Calculated properties

At the r2SCAN+D3(BJ) level, F replacing S (F_S) (site 7 of 7) in W3ReS7Se in P3m1, trigonal (1 in 21) shows a cell length a of 3.155 angstrom, a c-axis lattice parameter of 24.93 angstrom, an average distance from the dopant site to its 3 nearest neighbors of 2.281 angstrom and a ΔV_atom/V_atom of -1.202 %.
According to r²SCAN, C substituting for N (site 3 of 3) in In2Al3N5 in I-4m2 (1 in 25) has a cell length a of 3.253 angstrom, a c-axis lattice parameter of 23.34 angstrom, an average distance from the dopant site to its 4 nearest neighbors of 2.083 angstrom and a ΔV_atom/V_atom of 0.544 %.
At the r²SCAN level, Ga6P2AsSb3 in P3m1, trigonal shows a cell length a of 4.128 angstrom and a c-axis lattice parameter of 20.24 angstrom.
According to r²SCAN, SnGe3 in Cm has a cell length a of 7.244 angstrom, a cell parameter along the b axis of 4.183 angstrom and a c-axis lattice parameter of 27.43 angstrom.
At the r²SCAN level, Be replacing Si (Be_Si) in CrB-type scandium monosilicide (5% Be) shows a cell length a of 3.987 angstrom, a cell parameter along the b axis of 9.884 angstrom, a c-axis lattice parameter of 3.663 angstrom, an average distance from the dopant site to its 2 nearest neighbors of 2.257 angstrom and a ΔV_atom/V_atom of -0.205 %.
At the r²SCAN level, As replacing S (As_S) in CuBSSe in I2_12_12_1, orthorhombic (1 in 8) shows a cell length a of 5.050 angstrom, a cell parameter along the b axis of 5.265 angstrom, a c-axis lattice parameter of 9.382 angstrom, an average distance from the dopant site to its 2 nearest neighbors of 2.055 angstrom and a ΔV_atom/V_atom of 1.170 %.
At the r²SCAN level, AgIBr2 in C2/m, monoclinic shows a cell length a of 7.528 angstrom, a cell parameter along the b axis of 4.223 angstrom, a c-axis lattice parameter of 8.021 angstrom, a theoretical density of 5.148 g/cm3, a nearest-neighbor distance averaged over all atoms of 2.770 angstrom and an interaxial angle β in the conventional cell of 93.32 deg.
According to r²SCAN, N substituting for O in anti-CdI2-type Ti2O in P-3m1 (5.56% N) has a cell length a of 2.956 angstrom, a c-axis lattice parameter of 4.804 angstrom, an average distance from the dopant site to its 6 nearest neighbors of 2.097 angstrom and a ΔV_atom/V_atom of 0.079 %.
According to PBEsol, PdAl6Ge2 in P31m, trigonal has a cell length a of 6.662 angstrom and a c-axis lattice parameter of 3.908 angstrom.
At the r²SCAN level, Fe substituting for Ru (site 2 of 2) in RuCu3O6 in R-3 (1 in 4) shows a cell length a of 8.688 angstrom, a c-axis lattice parameter of 9.111 angstrom, an average distance from the dopant site to its 6 nearest neighbors of 1.883 angstrom and a ΔV_atom/V_atom of -1.353 %.
According to r²SCAN, Si replacing Sb (Si_Sb) (site 4 of 4) in Ga3Al5As4Sb4 in R3m, rhombohedral (1 in 12) has a cell length a of 4.163 angstrom, a c-axis lattice parameter of 82.23 angstrom, an average distance from the dopant site to its 4 nearest neighbors of 2.438 angstrom and a ΔV_atom/V_atom of -1.149 %.
According to r²SCAN, SrMg6In6 in C2/m, monoclinic has a cell length a of 12.10 angstrom, a cell parameter along the b axis of 9.854 angstrom and a c-axis lattice parameter of 6.263 angstrom.
According to r2SCAN+D3(BJ), Ag2Bi2O2SSe in P4mm, tetragonal has a cell length a of 3.948 angstrom and a c-axis lattice parameter of 9.292 angstrom.
At the r²SCAN level, alpha-Sn in Fd-3m shows a cell length a of 6.565 angstrom, a theoretical density of 5.572 g/cm3, a nearest-neighbor distance averaged over all atoms of 2.843 angstrom and a closest contact distance among atoms other than hydrogen of 2.843 angstrom. Experimentally, it has a = 6.49 Å (grey, 293 K) and a density of 5769 kg/m³, or 5.769 g/cm³ (α (grey tin), cubic).
At the r²SCAN level, Na replacing Mg (Na_Mg) in Mg2Cd3Se2Te3 in I-4m2, tetragonal (1 in 6) shows a cell length a of 4.488 angstrom, a c-axis lattice parameter of 32.15 angstrom, an average distance from the dopant site to its 4 nearest neighbors of 2.982 angstrom and a ΔV_atom/V_atom of 1.226 %.
According to r²SCAN, Ti2MoCu in P4/mmm, tetragonal has a cell length a of 3.178 angstrom and a c-axis lattice parameter of 5.969 angstrom.
At the r²SCAN level, P replacing Mg (P_Mg) in magnesium metagermanate ilmenite (1 in 8) shows a cell length a of 4.992 angstrom, a c-axis lattice parameter of 14.06 angstrom, an average distance from the dopant site to its 6 nearest neighbors of 2.170 angstrom and a ΔV_atom/V_atom of 4.372 %.
At the r²SCAN level, Mo replacing In (Mo_In) (site 1 of 3) in In7Te10 in R32, rhombohedral (1 in 14) shows a cell length a of 15.27 angstrom, a c-axis lattice parameter of 19.06 angstrom and a ΔV_atom/V_atom of -0.747 %.
At the r²SCAN level, LiLuNiSn in F-43m, cubic shows a cell length a of 6.420 angstrom.
According to r²SCAN, Te replacing Si (Te_Si) in orthorhombic magnesium silicon nitride in Pna2_1, orthorhombic (1 in 8) has a cell length a of 5.441 angstrom, a cell parameter along the b axis of 6.422 angstrom, a c-axis lattice parameter of 5.058 angstrom, an average distance from the dopant site to its 4 nearest neighbors of 2.082 angstrom and a ΔV_atom/V_atom of 4.170 %.
According to r²SCAN, Mo substituting for Ga in chalcopyrite AgGaSe2 in I-42d (1 in 10) has a cell length a of 6.004 angstrom, a c-axis lattice parameter of 11.09 angstrom, an average distance from the dopant site to its 4 nearest neighbors of 2.434 angstrom and a ΔV_atom/V_atom of 0.488 %.
According to r²SCAN, Bi substituting for Hf in Hf2Zr5NbN8 in P2/m (1 in 4) has a cell length a of 6.520 angstrom, a cell parameter along the b axis of 4.580 angstrom, a c-axis lattice parameter of 7.267 angstrom, an average distance from the dopant site to its 6 nearest neighbors of 2.401 angstrom and a ΔV_atom/V_atom of 2.683 %.
According to r²SCAN, PtPd3Te8 in C2/m, monoclinic has a cell length a of 10.54 angstrom, a cell parameter along the b axis of 8.129 angstrom and a c-axis lattice parameter of 8.784 angstrom.
According to r²SCAN, Se replacing O (Se_O) (site 1 of 3) in MnZn2O3 in Cc, monoclinic (1 in 18) has a cell length a of 5.699 angstrom, a cell parameter along the b axis of 9.913 angstrom, a c-axis lattice parameter of 5.682 angstrom, an average distance from the dopant site to its 4 nearest neighbors of 2.376 angstrom and a ΔV_atom/V_atom of 3.588 %.